Computed values

adsorbate-free monoclinic HfO2(-111) surface, ordered monolayer of the phosphonic acid C11H26NO3P (R-PO(OH)2 → RPO3H* + H*, R = 11-aminoundecyl, H* on a surface anion), 2.29 molecules per nm², 1 per cell by rev-vdW-DF2 (remark: this kind of calculation missed its lab check; such tilts were far too large; protons moved, so the layer isn't quite the equation's product) => chain tilt with respect to the substrate normal 66 °
pristine Cu(111), ordered monolayer of the thiol C6H5F9S (R-SH → RS* + ½ H2, R = 1H,1H,2H,2H-perfluorohexyl), 2.6 molecules per nm², 1 per cell by rev-vdW-DF2 (remark: this kind of calculation missed its lab check; without the metal adatoms that real thiolates bind; such tilts were far too large) => chain tilt with respect to the substrate normal 54 °